Relaxed structures from a DFT study of a Ge vacancy near the interface of HfO2/SiO2 on Si0.75Ge0.25(001) strained to Si

They can include metastable forms and reference structures, such as a clean host or a free molecule. Learned potentials proposed many of the starting structures, and made any amorphous part.

A periodic cell (Ge21H4Hf33O130Si100), relaxed in r2SCAN:
288
Lattice="10.8885 0 0 0 10.8885 0 1.0626 -0.3853 38.1647" pbc="T T T"
O 2.856 2.775 0.131
O 8.321 8.141 0.162
Si 9.496 9.268 0.231
Si 4.058 3.876 0.26
Si 2.014 7.07 0.323
Si 1.595 1.783 0.398
Si 7.222 6.982 0.443
Si 4.09 9.404 0.35
Si 7.525 1.793 0.531
Si 9.185 3.545 0.576
Si 0.26 8.142 1.538
Ge 2.81 0.061 1.595
Si 5.692 2.779 1.628
Si 8.552 0.045 1.677
Si 3.061 5.516 1.679
Ge 5.617 8.185 1.702
Ge 8.335 5.392 1.776
Ge 0.091 2.756 1.922
Si 4.294 1.395 2.951
Si 9.831 6.8 3.017
Si 1.51 9.523 3.032
Ge 7.077 9.619 3.028
Ge 1.561 4.3 3.123
Si 4.324 6.807 3.147
Si 6.932 4.084 3.154
Si 9.784 1.214 3.288
Si 5.648 0.071 4.37
Ge 2.915 2.732 4.39
Ge 8.436 8.141 4.444
Si 2.927 8.231 4.424
Si 8.379 2.72 4.457
Si 5.631 5.452 4.516
Si 0.236 5.676 4.614
Si 0.221 10.686 4.645
Si 1.579 1.335 5.813
Si 7.005 1.364 5.758
Si 4.235 4.111 5.79
Si 9.748 4.134 5.8
Si 7.005 6.799 5.822
Si 4.332 9.588 5.755
Si 1.557 7.146 6.011
Si 9.821 9.219 6.096
Si 0.207 2.729 7.145
Ge 8.363 -0.06 7.163
Si 2.981 0.026 7.152
Ge 5.606 2.709 7.156
Ge 2.89 5.525 7.189
Si 8.382 5.476 7.171
Si 5.652 8.194 7.158
Ge 1.512 9.283 8.112
Si 9.693 7.026 8.307
Si 9.747 1.336 8.495
Si 1.509 4.131 8.527
Ge 7.004 4.096 8.533
Si 4.264 1.378 8.576
Si 4.346 6.803 8.555
Si 6.958 9.545 8.578
Si 11.06 10.716 9.707
Si 11.035 5.593 9.768
Si 5.651 0.047 9.928
Ge 8.37 2.675 9.927
Si 2.906 2.794 9.873
Si 5.64 5.432 9.941
Ge 2.918 8.185 9.854
Si 8.332 8.16 9.882
Si 1.527 1.289 10.995
Si 9.702 4.178 11.167
Si 1.533 6.813 11.241
Si 4.327 9.555 11.236
Si 4.284 4.095 11.33
Si 6.979 6.807 11.262
Si 9.693 9.512 11.263
Si 6.994 1.338 11.372
Ge 11.036 2.631 12.399
Ge 2.923 0.096 12.467
Si 2.939 5.527 12.642
Si 11.078 8.164 12.627
Si 8.34 -0.047 12.733
Si 5.645 2.721 12.735
Ge 8.331 5.456 12.663
Ge 5.646 8.172 12.695
Ge 1.54 4.018 13.787
Si 1.619 9.577 13.834
Si 4.268 1.314 14.032
Si 9.758 1.32 13.985
Si 9.743 6.83 14.045
Si 6.969 4.085 14.133
Si 4.202 6.892 14.144
Ge 7.028 9.502 14.288
Si 0.524 0.168 15.249
Si 2.621 2.489 15.184
Si 10.912 5.163 15.167
Si 8.695 2.94 15.284
Si 3.236 8.76 15.315
Si 5.046 10.398 15.347
Si 5.818 5.745 15.412
Si 8.242 7.816 15.591
O 1.553 1.361 15.699
O 9.804 4.073 15.756
O 7.041 6.743 15.838
H 0.825 5.739 16.269
O 3.028 3.304 16.53
O 8.186 2.159 16.632
O 11.159 10.249 16.664
H 5.285 -0.052 16.753
O 5.109 5.406 16.845
O 2.452 8.662 16.789
O 8.871 8.052 17.099
Si 1.248 9.371 17.642
O 6.479 3.538 17.989
Si 7.86 2.7 18.125
Si 2.583 3.369 18.084
O 10.034 5.903 18.135
O 1.064 3.971 18.22
Si 5.316 4.634 18.242
Si 9.772 7.49 18.336
O 11.197 8.254 18.342
O 9.222 3.459 18.619
O 2.664 1.89 18.709
O 3.829 4.192 18.751
Si 10.496 4.482 18.787
O 1.926 10.266 18.809
O 7.445 1.504 19.111
O 5.948 5.541 19.43
Si 2.045 0.754 19.66
O 9.005 7.73 19.777
O 11.437 1.279 20.041
O 6.652 10.076 20.138
Si 7.518 0.553 20.404
O 10.707 4.722 20.363
O 9.112 0.258 20.601
O 2.91 0.571 21.012
Si 6.377 5.175 20.951
Si 10.379 1.031 21.212
O 7.821 4.522 21.236
Si 9.19 7.983 21.374
Hf 5.989 8.796 21.463
O 5.272 4.149 21.59
O 6.369 6.65 21.652
O 10.356 8.947 21.747
O 7.056 1.22 21.795
O 3.243 5.753 21.824
Hf 9.71 4.46 21.98
O 4.139 8.226 22.044
O 10.022 2.413 22.059
O 9.313 6.573 22.23
O 7.846 8.56 22.2
O 2.841 3.138 22.32
O 1.541 7.692 22.313
Si 3.879 4.36 22.35
O 11.037 0.276 22.492
Si 3.006 7.18 22.533
O 5.389 10.269 22.733
Hf 3.131 1.03 22.925
O 11.282 4.807 23.304
Hf 0.684 9.229 23.284
O 2.577 9.955 23.442
Hf 7.569 6.627 23.482
Hf 6.567 0.848 23.686
O 4.884 1.943 23.737
O 1.584 1.809 23.89
O 3.831 4.592 24.009
O 6.459 5.001 23.984
Hf 10.427 1.536 24.116
O 8.849 4.857 24.107
O 8.399 1.974 24.166
O 3.337 7.202 24.208
O 5.871 7.606 24.197
Hf 1.836 3.823 24.335
Hf 4.43 9.19 24.287
O 11.45 7.825 24.822
Hf 10.417 6.027 24.892
O 8.713 7.44 24.944
O 10.632 10.602 24.898
O 6.212 10.144 25.05
Hf 5.03 5.917 25.149
O 3.706 0.324 25.227
Hf 7.493 3.6 25.177
O 10.991 3.062 25.422
O 1.367 5.474 25.626
O 6.567 1.668 25.699
Hf 4.527 2.188 25.878
O 2.705 3.006 26.063
O 5.575 4.004 26.096
Hf 2.144 7.31 26.174
O 3.705 8.763 26.19
O 6.685 6.269 26.493
O 3.746 6.015 26.672
O 8.598 9.762 26.682
O 9.778 5.991 26.769
Hf 6.816 -0.248 26.914
Hf 8.29 7.577 26.944
O 1.451 0.77 27.024
O 1.273 9.114 27.035
Hf 10.517 10.416 26.956
O 7.983 3.75 27.072
Hf 3.015 10.465 27.072
O 9.918 1.447 27.207
Hf 0.93 2.709 27.324
O 4.679 0.891 27.519
O 6.485 8.822 27.727
Hf 6.498 4.911 28.061
O 1.929 6.893 28.234
O 9.965 7.937 28.185
O 7.252 1.129 28.353
O 10.379 3.909 28.37
Hf 8.865 2.49 28.547
O 2.232 3.783 28.489
O 4.895 3.669 28.633
Hf 3.37 5.466 28.662
O 8.016 6.165 28.715
Hf 9.949 5.852 28.917
O 5.213 6.391 29.014
O 2.769 9.709 29.036
O 10.614 10.327 29.043
Hf 0.827 8.507 29.145
Hf 5.585 1.871 29.377
O 0.917 1.863 29.528
O 7.29 3.463 29.575
Hf 5.754 8.332 29.56
O 5.394 10.487 29.837
O 3.715 1.503 30.073
O 11.058 6.936 30.284
O 9.265 1.87 30.441
Hf 2.348 2.969 30.375
O 2.892 5.112 30.55
O 7.368 8.205 30.542
Hf 3.587 10.358 30.698
Hf 10.891 0.485 30.757
O 9.533 4.655 30.917
O 4.398 8.472 31.068
O 0.924 9.359 31.055
O 5.845 2.493 31.417
Hf 7.921 3.238 31.566
O 1.933 0.854 31.794
O 1.052 3.686 31.834
Si 10.572 4.5 32.138
Si 7.705 8.405 32.111
O 3.504 3.383 32.242
O 7.069 4.921 32.254
Hf 11.161 7.868 32.314
O 2.39 7.21 32.435
O 9.169 7.846 32.369
O 9.877 0.088 32.452
O 7.457 9.952 32.489
Hf 2.511 5.182 32.634
Si 4.827 2.595 32.694
O 7.809 1.707 32.808
O 11.23 5.815 32.796
O 6.501 7.587 32.934
O 3.201 9.835 32.883
Si 8.405 0.244 33.1
O 4.249 1.117 33.071
O 4.723 5.942 33.119
Hf 4.051 7.95 33.137
Si 2.737 0.472 33.181
O 9.758 3.59 33.248
Si 6.373 5.934 33.269
O 5.434 3.308 34.033
O 11.189 8.714 34.11
O 1.928 0.773 34.515
O 2.441 5.186 34.597
O 8.26 0.061 34.725
O 7.185 5.831 34.684
Si 9.982 3.433 34.907
O 3.412 7.604 34.994
O 11.51 2.886 35.246
O 8.796 2.498 35.446
O 9.254 7.461 35.423
O 3.489 2.531 35.527
O 9.635 4.905 35.466
Si 10.755 8.127 35.542
Si 1.953 1.961 35.634
Si 5.115 2.792 35.565
Si 8.484 6.053 35.648
Si 2.439 6.438 35.618
Si 7.815 1.231 35.746
O 6.204 1.567 35.71
O 11.817 6.96 35.896
O 5.441 3.793 36.816
O 10.822 9.196 36.796
O 1.841 1.308 37.116
O 2.854 5.875 37.089
O 8.155 0.759 37.246
O 7.868 5.983 37.151
H 5.811 9.608 37.32
H 10.802 3.561 37.431
O 4.064 7.902 38.019

A periodic cell (Ge21H4Hf33O130Si100, charge +1, net moment 1 μB), relaxed in r2SCAN:
288
Lattice="10.8885 0 0 0 10.8885 0 1.0626 -0.3853 38.1647" pbc="T T T"
O 2.884 2.794 0.13
Si 4.088 3.893 0.232
O 8.354 8.158 0.173
Si 9.521 9.29 0.205
Si 2.066 7.093 0.298
Si 4.166 9.42 0.334
Si 1.626 1.792 0.357
Si 7.25 7 0.427
Si 7.543 1.817 0.503
Si 9.198 3.587 0.527
Si 0.299 8.167 1.505
Ge 2.866 0.083 1.552
Si 5.721 2.802 1.618
Si 8.569 0.068 1.656
Si 3.108 5.537 1.659
Ge 5.676 8.207 1.722
Ge 0.112 2.793 1.844
Ge 8.351 5.412 1.77
Si 4.337 1.399 2.932
Si 9.869 6.821 2.982
Si 1.56 9.551 2.975
Ge 1.605 4.285 3.054
Si 4.37 6.817 3.137
Ge 7.141 9.634 3.06
Si 9.793 1.297 3.216
Si 6.948 4.11 3.151
Si 5.657 0.063 4.381
Ge 2.973 2.766 4.36
Si 2.936 8.23 4.387
Si 0.308 -0.046 4.507
Si 8.376 2.733 4.452
Si 5.686 5.493 4.537
Si 0.231 5.6 4.533
Ge 8.565 8.177 4.495
Si 1.622 1.405 5.785
Si 7.01 1.367 5.757
Si 4.278 4.125 5.781
Si 9.754 4.12 5.799
Si 7.077 6.844 5.846
Si 4.318 9.571 5.755
Si 1.582 6.994 5.856
Si 10.003 9.487 5.996
Si 2.905 -0.014 7.122
Ge 8.392 -0.03 7.171
Si 0.21 2.727 7.155
Ge 5.586 2.68 7.168
Ge 2.883 5.494 7.19
Si 8.406 5.464 7.188
Si 5.656 8.194 7.16
Ge 1.264 9.349 8.09
Si 9.716 1.382 8.528
Ge 6.968 4.102 8.538
Si 4.309 6.816 8.535
Si 4.229 1.312 8.571
Si 1.524 4.091 8.55
Si 9.685 6.781 8.617
Si 6.995 9.519 8.565
Ge 2.788 8.151 9.792
Si 10.988 10.767 9.782
Si 5.641 -0.005 9.915
Si 2.91 2.749 9.887
Si 5.598 5.444 9.946
Si 11.059 5.423 9.94
Si 8.321 8.149 9.945
Ge 8.309 2.68 9.958
Si 1.513 1.285 11.041
Si 4.256 9.517 11.187
Si 4.271 4.074 11.341
Si 9.657 4.083 11.277
Si 1.516 6.784 11.294
Si 6.946 6.786 11.29
Si 9.664 9.508 11.322
Si 6.95 1.305 11.383
Ge 2.91 0.063 12.48
Ge 11.005 2.563 12.481
Ge 8.295 5.44 12.706
Si 2.934 5.502 12.673
Ge 5.579 8.145 12.69
Si 11.056 8.147 12.664
Si 8.292 -0.066 12.769
Si 5.62 2.698 12.754
Ge 1.516 4.002 13.808
Si 1.605 9.558 13.858
Si 4.241 1.288 14.05
Si 9.719 1.266 14.043
Si 9.718 6.813 14.072
Si 6.94 4.058 14.163
Si 4.181 6.869 14.174
Ge 6.972 9.47 14.295
Si 2.596 2.472 15.207
Si 10.892 5.147 15.192
Si 0.503 0.138 15.285
Si 8.671 2.916 15.315
Si 3.212 8.735 15.345
Si 5.794 5.722 15.443
Si 5.016 10.38 15.374
Si 8.217 7.797 15.613
O 1.518 1.35 15.706
O 9.783 4.051 15.76
O 7.028 6.711 15.851
H 0.812 5.725 16.285
O 3.012 3.287 16.542
O 8.157 2.14 16.654
O 11.151 10.217 16.69
H 5.274 -0.07 16.775
O 2.433 8.627 16.81
O 5.072 5.399 16.863
O 8.855 8.047 17.105
Si 1.237 9.341 17.678
O 6.454 3.534 17.982
Si 7.831 2.693 18.148
Si 2.56 3.351 18.102
O 10.008 5.885 18.123
O 1.039 3.952 18.216
Si 5.291 4.624 18.264
Si 9.749 7.47 18.351
O 11.179 8.225 18.36
O 9.199 3.449 18.623
O 2.648 1.866 18.705
O 3.804 4.178 18.766
Si 10.474 4.47 18.796
O 1.924 10.243 18.827
O 7.404 1.5 19.124
O 5.932 5.534 19.437
Si 2.038 0.738 19.677
O 8.977 7.711 19.78
O 11.429 1.263 20.043
O 6.639 10.064 20.138
Si 7.503 0.539 20.412
O 10.695 4.723 20.363
O 9.102 0.254 20.578
O 2.907 0.561 21.02
Si 6.372 5.172 20.96
Si 10.362 1.022 21.21
O 7.816 4.515 21.227
Si 9.181 7.978 21.377
Hf 5.98 8.792 21.477
O 5.269 4.143 21.592
O 6.369 6.649 21.652
O 10.359 8.937 21.72
O 7.057 1.203 21.805
O 3.239 5.745 21.823
Hf 9.7 4.454 21.988
O 4.129 8.22 22.034
O 10.011 2.409 22.051
O 9.306 6.569 22.231
O 7.845 8.562 22.206
O 2.84 3.129 22.321
O 1.533 7.681 22.31
Si 3.876 4.353 22.353
O 11.008 0.265 22.493
Si 2.998 7.173 22.529
O 5.371 10.271 22.737
Hf 3.134 1.023 22.937
O 11.277 4.802 23.3
Hf 0.674 9.221 23.276
O 2.564 9.947 23.442
Hf 7.566 6.629 23.488
Hf 6.563 0.841 23.696
O 4.885 1.947 23.741
O 1.574 1.8 23.883
O 3.826 4.588 24.01
O 6.455 5.001 23.98
Hf 10.419 1.529 24.116
O 8.845 4.854 24.104
O 8.393 1.974 24.165
O 3.332 7.198 24.204
O 5.864 7.608 24.189
Hf 1.83 3.816 24.33
Hf 4.419 9.187 24.288
O 11.445 7.82 24.817
Hf 10.415 6.022 24.89
O 8.713 7.441 24.943
O 10.626 10.596 24.897
Hf 5.025 5.916 25.144
O 6.205 10.139 25.053
O 3.7 0.324 25.216
Hf 7.488 3.599 25.173
O 10.988 3.061 25.417
O 1.365 5.47 25.621
O 6.565 1.664 25.704
Hf 4.526 2.191 25.876
O 2.7 3.002 26.058
O 5.572 4.004 26.093
Hf 2.139 7.307 26.168
O 3.7 8.761 26.189
O 6.684 6.268 26.485
O 3.743 6.015 26.669
O 8.592 9.763 26.68
O 9.777 5.989 26.767
Hf 6.809 -0.251 26.916
Hf 8.287 7.579 26.94
O 1.445 0.769 27.02
O 1.268 9.113 27.029
Hf 10.511 10.414 26.951
O 7.981 3.75 27.067
Hf 3.009 10.466 27.063
O 9.915 1.447 27.2
Hf 0.928 2.71 27.317
O 4.674 0.888 27.514
O 6.486 8.812 27.722
Hf 6.497 4.912 28.054
O 1.921 6.89 28.23
O 9.964 7.938 28.179
O 7.252 1.128 28.351
O 10.378 3.908 28.366
Hf 8.863 2.49 28.538
O 2.232 3.783 28.485
O 4.894 3.666 28.627
Hf 3.367 5.468 28.654
O 8.015 6.165 28.71
Hf 9.948 5.853 28.908
O 5.212 6.388 29.011
O 2.765 9.706 29.025
O 10.611 10.327 29.04
Hf 0.826 8.509 29.136
Hf 5.586 1.873 29.366
O 0.919 1.864 29.524
O 7.29 3.466 29.57
Hf 5.761 8.327 29.554
O 5.392 10.477 29.823
O 3.72 1.5 30.073
O 11.054 6.941 30.283
O 9.265 1.872 30.438
Hf 2.352 2.968 30.367
O 2.893 5.115 30.547
O 7.377 8.21 30.539
Hf 10.892 0.487 30.748
Hf 3.586 10.353 30.681
O 9.535 4.656 30.914
O 0.933 9.362 31.048
O 4.399 8.467 31.06
O 5.853 2.492 31.409
Hf 7.924 3.24 31.554
O 1.941 0.858 31.785
O 1.058 3.687 31.829
Si 10.578 4.502 32.128
Si 7.71 8.412 32.105
O 3.51 3.387 32.239
O 7.079 4.924 32.254
Hf 11.164 7.868 32.295
O 9.883 0.091 32.449
O 2.395 7.213 32.431
O 9.173 7.856 32.378
O 7.459 9.959 32.486
Hf 2.514 5.186 32.621
Si 4.834 2.6 32.682
O 7.816 1.716 32.814
O 11.235 5.816 32.791
O 6.505 7.593 32.927
O 3.214 9.841 32.875
Si 8.411 0.25 33.091
O 4.258 1.127 33.08
O 4.73 5.945 33.118
Hf 4.06 7.955 33.117
Si 2.748 0.478 33.167
O 9.769 3.593 33.244
Si 6.379 5.941 33.261
O 5.448 3.319 34.019
O 11.212 8.712 34.1
O 1.939 0.785 34.501
O 2.442 5.196 34.594
O 8.271 0.066 34.721
O 7.192 5.845 34.682
Si 9.99 3.443 34.895
O 3.422 7.622 34.989
O 11.518 2.897 35.249
O 9.271 7.473 35.43
O 3.502 2.55 35.528
O 8.808 2.51 35.453
Si 5.128 2.804 35.542
O 9.644 4.915 35.46
Si 10.775 8.134 35.528
Si 1.966 1.975 35.608
Si 8.496 6.065 35.632
Si 2.454 6.455 35.602
Si 7.823 1.242 35.728
O 6.211 1.577 35.706
O 11.836 6.978 35.92
O 5.464 3.807 36.797
O 10.835 9.219 36.78
O 1.865 1.31 37.094
O 2.893 5.897 37.078
O 7.885 6.002 37.147
O 8.154 0.773 37.238
H 5.908 9.6 37.306
H 10.791 3.648 37.39
O 4.143 7.911 38.023

A periodic cell (Ge21H4Hf33O130Si100, charge +2), relaxed in r2SCAN:
288
Lattice="10.8885 0 0 0 10.8885 0 1.0626 -0.3853 38.1647" pbc="T T T"
O 2.849 2.786 0.181
Si 4.056 3.883 0.238
O 8.33 8.147 0.205
Si 9.499 9.278 0.204
Si 2.013 7.064 0.289
Si 4.087 9.408 0.325
Si 1.589 1.787 0.382
Si 7.23 6.983 0.42
Si 7.53 1.8 0.495
Si 9.192 3.555 0.55
Si 0.267 8.15 1.525
Ge 2.808 0.065 1.597
Si 5.7 2.788 1.612
Si 8.551 0.057 1.666
Si 3.059 5.521 1.671
Ge 5.614 8.188 1.693
Ge 8.345 5.389 1.778
Ge 0.084 2.756 1.927
Si 4.303 1.399 2.926
Si 9.837 6.815 2.992
Si 1.512 9.518 3.023
Ge 7.064 9.632 2.997
Si 6.934 4.087 3.143
Ge 1.553 4.311 3.108
Si 4.323 6.81 3.133
Si 9.778 1.215 3.286
Si 5.644 0.083 4.371
Ge 2.917 2.733 4.38
Ge 8.416 8.142 4.413
Si 2.936 8.235 4.414
Si 8.377 2.729 4.455
Si 5.63 5.448 4.507
Si 0.231 5.692 4.621
Si 0.22 10.685 4.641
Si 4.336 9.587 5.743
Si 1.575 1.335 5.798
Si 7.002 1.376 5.753
Si 4.239 4.108 5.78
Si 9.752 4.14 5.788
Si 7.001 6.805 5.802
Si 1.584 7.161 6.017
Si 9.761 9.238 6.059
Si 2.971 0.015 7.144
Ge 8.349 -0.042 7.16
Si 0.21 2.733 7.155
Ge 5.608 2.715 7.153
Ge 2.901 5.516 7.182
Si 8.391 5.495 7.161
Si 5.656 8.198 7.157
Ge 1.562 9.239 8.159
Si 9.676 7.049 8.339
Si 9.751 1.335 8.493
Si 1.515 4.133 8.527
Ge 7.017 4.103 8.529
Si 4.366 6.787 8.542
Si 4.256 1.378 8.569
Si 6.95 9.559 8.573
Si 11.071 10.698 9.715
Si 11.037 5.598 9.781
Si 5.647 0.054 9.931
Ge 8.375 2.672 9.941
Si 2.909 2.794 9.884
Ge 2.953 8.139 9.886
Si 8.323 8.196 9.9
Si 5.65 5.43 9.953
Si 1.536 1.283 10.998
Si 9.699 4.178 11.177
Si 4.333 9.553 11.231
Si 4.291 4.09 11.337
Si 1.538 6.802 11.258
Si 6.993 6.807 11.257
Si 9.698 9.519 11.28
Si 6.992 1.339 11.379
Ge 11.041 2.622 12.419
Ge 2.929 0.086 12.492
Si 11.081 8.161 12.64
Si 8.34 -0.046 12.746
Si 5.649 2.722 12.75
Si 2.943 5.518 12.658
Ge 8.332 5.459 12.694
Ge 5.657 8.171 12.716
Ge 1.539 4.022 13.797
Si 1.617 9.572 13.84
Si 4.271 1.317 14.045
Si 9.755 1.315 13.996
Si 6.971 4.082 14.148
Si 9.751 6.831 14.055
Si 4.202 6.894 14.145
Ge 7.026 9.504 14.298
Si 2.616 2.492 15.209
Si 10.919 5.165 15.196
Si 0.52 0.158 15.273
Si 8.696 2.932 15.315
Si 3.23 8.762 15.335
Si 5.814 5.745 15.441
Si 5.05 10.407 15.369
Si 8.254 7.814 15.619
O 1.545 1.359 15.684
O 9.808 4.069 15.745
O 7.047 6.744 15.814
H 0.842 5.746 16.284
O 3.015 3.315 16.535
O 8.185 2.142 16.639
O 11.162 10.228 16.665
H 5.308 -0.047 16.77
O 2.45 8.653 16.791
O 5.096 5.421 16.855
O 8.879 8.053 17.104
Si 1.249 9.36 17.67
O 6.477 3.548 17.935
Si 7.847 2.698 18.141
Si 2.572 3.368 18.106
O 10.029 5.893 18.11
O 1.054 3.972 18.21
Si 5.317 4.632 18.257
O 11.201 8.234 18.34
Si 9.772 7.475 18.36
O 9.216 3.458 18.601
O 2.657 1.879 18.691
O 3.828 4.188 18.75
Si 10.487 4.48 18.801
O 1.934 10.267 18.807
O 7.404 1.513 19.114
O 5.962 5.532 19.427
Si 2.049 0.755 19.677
O 8.996 7.718 19.776
O 11.439 1.276 20.037
O 6.646 10.072 20.129
Si 7.509 0.547 20.407
O 10.7 4.733 20.363
O 9.111 0.27 20.557
O 2.922 0.57 21.011
Si 6.384 5.177 20.962
Si 10.369 1.032 21.206
O 7.826 4.515 21.221
Si 9.188 7.986 21.38
Hf 5.984 8.804 21.477
O 5.273 4.152 21.583
O 6.379 6.657 21.644
O 10.367 8.946 21.711
O 7.065 1.208 21.801
O 3.243 5.75 21.816
O 10.016 2.417 22.044
Hf 9.705 4.459 21.997
O 4.135 8.223 22.021
O 9.309 6.575 22.227
O 7.851 8.573 22.201
O 2.848 3.132 22.313
Si 3.881 4.359 22.349
O 1.539 7.689 22.303
O 11.012 0.272 22.486
Si 3.004 7.179 22.523
O 5.373 10.28 22.734
Hf 3.141 1.03 22.938
O 11.284 4.808 23.298
Hf 0.681 9.225 23.273
O 2.57 9.953 23.434
Hf 7.569 6.637 23.489
Hf 6.568 0.847 23.697
O 4.889 1.952 23.742
O 1.579 1.806 23.878
O 3.83 4.594 24.006
O 6.46 5.008 23.977
Hf 10.423 1.533 24.114
O 8.85 4.857 24.097
O 8.397 1.979 24.161
O 3.337 7.205 24.198
O 5.868 7.615 24.185
Hf 1.836 3.821 24.331
Hf 4.421 9.194 24.289
O 11.449 7.822 24.812
Hf 10.418 6.025 24.892
O 8.716 7.443 24.944
O 10.631 10.6 24.893
O 6.207 10.144 25.05
Hf 5.027 5.921 25.142
O 3.701 0.328 25.215
Hf 7.491 3.602 25.174
O 10.989 3.064 25.414
O 1.367 5.473 25.622
O 6.569 1.668 25.703
Hf 4.528 2.194 25.88
O 2.702 3.005 26.057
O 5.573 4.007 26.089
Hf 2.141 7.31 26.167
O 3.702 8.764 26.187
O 6.684 6.269 26.485
O 3.745 6.017 26.668
O 8.595 9.76 26.679
O 9.776 5.986 26.767
Hf 6.814 -0.253 26.915
Hf 8.287 7.578 26.942
Hf 10.513 10.417 26.948
O 1.445 0.772 27.022
O 1.267 9.113 27.028
O 7.979 3.748 27.07
Hf 3.009 10.468 27.064
O 9.914 1.448 27.199
Hf 0.924 2.711 27.314
O 4.673 0.889 27.516
O 6.488 8.812 27.725
Hf 6.493 4.91 28.053
O 1.918 6.887 28.228
O 9.962 7.932 28.183
O 7.248 1.123 28.354
O 10.374 3.905 28.371
Hf 8.859 2.487 28.539
O 2.227 3.779 28.486
O 4.89 3.66 28.622
Hf 3.362 5.465 28.65
O 8.012 6.16 28.712
Hf 9.944 5.85 28.907
O 5.206 6.385 29.011
O 2.763 9.701 29.025
O 10.609 10.324 29.038
Hf 0.824 8.506 29.134
Hf 5.579 1.866 29.365
O 0.912 1.859 29.531
O 7.281 3.458 29.572
Hf 5.754 8.324 29.553
O 5.383 10.472 29.827
O 3.713 1.494 30.08
O 11.049 6.938 30.287
O 9.255 1.864 30.441
Hf 2.346 2.963 30.366
O 2.888 5.113 30.546
O 7.367 8.2 30.543
Hf 10.884 0.482 30.747
Hf 3.577 10.348 30.685
O 9.525 4.647 30.924
O 0.931 9.358 31.048
O 4.394 8.462 31.069
O 5.846 2.479 31.417
Hf 7.915 3.23 31.552
O 1.93 0.852 31.799
O 1.053 3.685 31.831
Si 10.571 4.496 32.134
Si 7.701 8.407 32.108
O 3.504 3.383 32.24
O 7.07 4.912 32.262
Hf 11.154 7.862 32.287
O 2.386 7.209 32.437
O 9.163 7.853 32.385
O 9.876 0.081 32.452
O 7.447 9.954 32.489
Hf 2.507 5.181 32.612
Si 4.824 2.592 32.685
O 7.813 1.714 32.828
O 11.225 5.813 32.795
O 6.499 7.585 32.935
O 3.208 9.834 32.888
Si 8.403 0.243 33.089
O 4.244 1.126 33.101
O 4.721 5.938 33.123
Hf 4.052 7.949 33.117
Si 2.737 0.469 33.178
O 9.771 3.584 33.258
Si 6.37 5.934 33.261
O 5.429 3.31 34.031
O 11.203 8.701 34.104
O 1.931 0.768 34.521
O 2.425 5.176 34.593
O 8.264 0.056 34.723
O 7.183 5.832 34.687
Si 9.985 3.431 34.901
O 3.415 7.602 34.999
O 11.507 2.883 35.275
O 9.26 7.459 35.447
O 8.804 2.501 35.473
Si 5.114 2.789 35.547
O 9.64 4.9 35.482
Si 10.765 8.119 35.523
Si 1.952 1.96 35.623
O 3.49 2.527 35.564
Si 8.488 6.048 35.628
Si 2.439 6.435 35.593
Si 7.817 1.232 35.725
O 6.206 1.573 35.727
O 11.827 6.97 35.934
O 5.434 3.793 36.814
O 10.815 9.203 36.788
O 1.835 1.308 37.124
O 2.861 5.862 37.078
O 8.148 0.749 37.24
O 7.876 5.979 37.151
H 5.806 9.624 37.303
H 10.851 3.603 37.437
O 4.061 7.907 38.025
